Calculated properties

Within r2SCAN+rVV10 on rescaled PBEsol geometries, the [010]-oriented step edge on the (100) face of cubic Ni (nickel) in No. 225 (obtained from the unreconstructed stepped (401) surface with single-layer steps and 6.9 Å terraces) (remark: this method missed its lab check) is found to have a step formation energy per period of 381 meV and a step formation energy per length of 109.9 meV/Å.
Within PBEsol, the open [11-2] step on the (111) surface of cubic Co (cobalt) in No. 225 (obtained from the unreconstructed stepped (354) surface with single-layer steps and 9.8 Å terraces) (remark: the same calculation in r2SCAN+rVV10 missed its lab check) is found to have a step formation energy per period of 956 meV and a step formation energy per length of 225.4 meV/Å.